Simulation summary

| crystal | space group | system | method | remark | classical thermal barrier for hole capture from the 1D configuration-coordinate model, starting charge state 0 [eV] |
|---|---|---|---|---|---|
| 3C-carborundum | F-43m, No. 216 | Si_C center, total magnetic moment 1 μB for q = +1 and 0 μB for q = 0 | HISS | from an extrapolated curve; such barriers missed their lab check, and real ones can be far lower | 0.01 |